Calculated properties

crystal; space group; case; theory; lowest optical phonon at the zone centre (negative if imaginary) [cm⁻¹]
ordered PbSe₀.₈Te₀.₂; R3̄m; -1% equibiaxial strain in (0001); SevenNet-0 (machine-learned potential); 26.53